Simulation summary

## rocksalt KCl
PET-OMAD-S (machine-learned potential) results
bulk modulus B0: 18 GPa
measured: bulk modulus 18.4 GPa

## C1 N1 Nb4 Ru2 [P3̄m1]
PET-MAD-S 1.6 (machine-learned potential) results
mean atomic volume: 13.8 A^3/atom